Calculated properties

compound, symmetry, method, result
Cl3Cs2Tl, R-3c, r2SCAN+rVV10 shifted to the HSE06 gap, direct absorption onset at α = 1 μm⁻¹ 4.62 eV; calculated optical absorption onset relative to Eg 0.10 eV; direct absorption onset at α = 10 μm⁻¹ 5.03 eV; direct absorption coefficient at 589 nm 0.00 per μm; theoretical maximum power conversion efficiency of a 0.5 μm thick solar cell from direct absorption 0.0 %
CaNi, Pnma, r2SCAN, width of the hyperbolic region 0.00 eV; interband ε2 averaged over 800–2500 nm 27
Ba3CaP2N6, P-3m1, r2SCAN, effective mass of electrons 0.46 m_e
CoRh5Ta6, Immm, r2SCAN, number of electrons in occupied 5d states per Ta atom 3.9; occupied Ta 5d band center relative to the Fermi level -2.67 eV; number of electrons in occupied 3d states per Co atom 7.8; occupied Co 3d band center relative to the Fermi level -2.12 eV; number of electrons in occupied 4d states per Rh atom 8.2; occupied Rh 4d band center relative to the Fermi level -3.23 eV